The (1 1 0) facet of ZrTa₃Ga₂ (Fmm2) (6.7 Å film) was studied in HSE06 hybrid DFT, where its work function equals 3.97 eV.

A Te_Cl center (site 1 of 3) in CsAlCl₄ (Pnma) (1 in 32) was studied in MS1 (remark: doubtful: it includes the strain energy of another functional's geometry), where its substitution energy equals 3.28 eV.